Computed values

1. Na14LiBa14N6 (Fm-3m, No. 225), (111) surface plane, terminated by 2 Na (out of 3 Na), with 3 Na and Ba beneath and, on the other side, terminated by Na (out of 3 Na), with 3 Na and Ba beneath: r2SCAN mean specific surface energy 0.20 J/m², average of the principal surface stresses (mean of both faces, tension positive) 0.1 N/m
2. W3MoSe4S4 (P-6m2, No. 187), (0001) surface plane, Se-terminated, with Mo beneath and, on the other side, S-terminated, with W, S, Se and W beneath: r2SCAN+rVV10 mean specific surface energy 0.20 J/m², E_cleav 24.7 meV/Å², average of the principal surface stresses (mean of both faces, tension positive) 0.0 N/m
3. Sr3Al2NbO9 (P-3m1, No. 164), (0001) surface plane, terminated by half a layer of Nb, with SrO3 beneath: r2SCAN mean specific surface energy 1.72 J/m², average of the principal surface stresses (mean of both faces, tension positive) 0.3 N/m
4. CaMnF6 (Fm-3m), (311) surface, ending in F over half a plane of Ca and 2 F: r2SCAN+U mean specific surface energy 0.40 J/m², position of filled surface states above the valence band edge 0.77 eV, energy of the lowest unoccupied surface state below the CBM 0.16 eV, average of the principal surface stresses (mean of both faces, tension positive) 0.9 N/m
5. SrTi(PO4)2 (C2/c), (20-1) surface, ending in half a plane of SrO2 over 2 O: r2SCAN mean specific surface energy 0.77 J/m², position of filled surface states above the valence band edge 1.13 eV, average of the principal surface stresses (mean of both faces, tension positive) 0.6 N/m
6. Nb3O5 (Cc, No. 9), (112) surface plane, terminated by 5 O, with 6 Nb beneath: r2SCAN mean specific surface energy 1.10 J/m², average of the principal surface stresses (mean of both faces, tension positive) 0.3 N/m
7. Cu4Ga3AlSe8 (P1), (001) surface, ending in Cu over Se, Cu, Se, Ga, Se, Ga, Se, Cu, Se, Cu, Se and Al and, on the other side, ending in Se over Ga, Se and Al: r2SCAN mean specific surface energy 0.46 J/m², average of the principal surface stresses (mean of both faces, tension positive) 0.1 N/m
8. SrIrGe3 (I4mm), (001) surface, ending in Sr over Ge and, on the other side, ending in Ir over 2 Ge: r2SCAN mean specific surface energy 1.36 J/m², average of the principal surface stresses (mean of both faces, tension positive) 0.9 N/m
9. cubic K2Sn2O3, (110) surface plane, terminated by half a layer of O, with O and K2Sn2 beneath: r2SCAN mean specific surface energy 0.54 J/m², energy of the lowest unoccupied surface state below the CBM 0.97 eV, average of the principal surface stresses (mean of both faces, tension positive) 0.0 N/m
10. PdSn2 (I41/acd), (001) surface, ending in half a plane of Pd over 2 Sn: r2SCAN mean specific surface energy 0.80 J/m², average of the principal surface stresses (mean of both faces, tension positive) 0.8 N/m
11. Li4(O2)3 (Cc, No. 9), (110) surface plane, terminated by half a layer of Li, with O beneath and, on the other side, terminated by half a layer of Li, with LiO beneath: r2SCAN mean specific surface energy 0.45 J/m², average of the principal surface stresses (mean of both faces, tension positive) 0.1 N/m
12. GaAl3Sb4 (P-43m), (110) surface, ending in GaAlSb2 over Al2Sb2 and, on the other side, ending in Al2Sb2 over GaAlSb2: r2SCAN+rVV10 mean specific surface energy 0.75 J/m², average of the principal surface stresses (mean of both faces, tension positive) 0.5 N/m
13. D022 TiAl3 (I4/mmm), (101) surface, ending in Al over Al and Ti and, on the other side, ending in Al over Ti: r2SCAN mean specific surface energy 2.01 J/m², average of the principal surface stresses (mean of both faces, tension positive) 1.5 N/m
14. TbPt2Sn (P63/mmc, No. 194), (0001) surface plane, Pt-terminated, with Sn beneath and, on the other side, Tb-terminated, with Pt beneath: r2SCAN mean specific surface energy 1.42 J/m², average of the principal surface stresses (mean of both faces, tension positive) 0.3 N/m
15. AgRu2(P2O7)2 (P-1), (01-1) surface, ending in O over Ag, P and O and, on the other side, ending in O over P and O: r2SCAN mean specific surface energy 0.83 J/m², average of the principal surface stresses (mean of both faces, tension positive) 0.2 N/m
16. La2Pd3ZnSn4 (P-4m2, No. 115), (001) surface plane, Pd-terminated, with 2 Sn beneath and, on the other side, La-terminated, with Sn beneath: r2SCAN mean specific surface energy 1.15 J/m², average of the principal surface stresses (mean of both faces, tension positive) 0.2 N/m